DFT results

Task: estimate the rev-vdW-DF2 result for the band of the O-H stretch of hydrogen-bonded OH bonded to Si (one mode per cell) at the reacting site after the step O-SiMe3* + MoO2Cl2 → O-MoO2Cl* + SiMe3Cl (earlier: SiMe3(NMe2) binds at O-H and loses NMe2 as HNMe2) on α-cristobalite SiO2(101) with 4.9 single silanols per nm² (1.6 nm² cell) (remark: not checked against measurements; the product may have lower forms).
Answer: IR intensity per cell with the field normal to the surface 150 km/mol